Ti2Ta4Nb5 (P-1) by DFT (r2SCAN) => unscreened plasma energy of free electrons 5.18 eV, least unscreened plasma energy over polarisations 4.84 eV, lowest plasmon 10.12 eV, plasmonic quality −ε1/ε2 at 633 nm 0.40, sunlight absorbed by an opaque piece 32 %, daylight through a 10 nm film 31 %
WPt9Al2 (P4/mmm) by DFT (r2SCAN) => unscreened plasma energy of free electrons 2.71 eV, least unscreened plasma energy over polarisations 1.93 eV, sunlight absorbed by an opaque piece 40 %, daylight through a 10 nm film 11 %, width of hyperbolic range 0.00 eV, mean interband ε2 from 800 to 2500 nm 36
MgV4AlC2 (P-6m2) by DFT (r2SCAN) => unscreened plasma energy of free electrons 2.87 eV, least unscreened plasma energy over polarisations 1.86 eV, lowest plasmon 13.19 eV, sunlight absorbed by an opaque piece 47 %, daylight through a 10 nm film 25 %, width of hyperbolic range 0.00 eV
Ca2Ni3IrSi4 (P-4m2) by DFT (r2SCAN) => unscreened plasma energy of free electrons 4.35 eV, least unscreened plasma energy over polarisations 2.48 eV, lowest plasmon 17.45 eV, plasmonic quality −ε1/ε2 at 633 nm 0.34, sunlight absorbed by an opaque piece 39 %, daylight through a 10 nm film 31 %
Mg4Sb2N (I4/mmm) by DFT (r2SCAN) => unscreened plasma energy of free electrons 3.08 eV, least unscreened plasma energy over polarisations 2.69 eV, lowest plasmon 14.86 eV, sunlight absorbed by an opaque piece 60 %, daylight through a 10 nm film 68 %, width of hyperbolic range 0.00 eV
ordered ZrGa0.5Al2.5 (Pbam) by DFT (r2SCAN) => unscreened plasma energy of free electrons 6.34 eV, least unscreened plasma energy over polarisations 6.10 eV, lowest plasmon 16.18 eV, plasmonic quality −ε1/ε2 at 633 nm 0.04, sunlight absorbed by an opaque piece 37 %, daylight through a 10 nm film 32 %
ScZrPd4Ga2 (P-6m2) by DFT (r2SCAN) => unscreened plasma energy of free electrons 4.47 eV, least unscreened plasma energy over polarisations 3.21 eV, lowest plasmon 12.94 eV, sunlight absorbed by an opaque piece 44 %, daylight through a 10 nm film 35 %, width of hyperbolic range 0.00 eV
SrCuTe2Se4 (I-42m) by r2SCAN+rVV10 => unscreened plasma energy of free electrons 3.66 eV, least unscreened plasma energy over polarisations 2.22 eV, lowest plasmon 15.89 eV, plasmonic quality −ε1/ε2 at 633 nm 0.23, sunlight absorbed by an opaque piece 51 %, daylight through a 10 nm film 49 %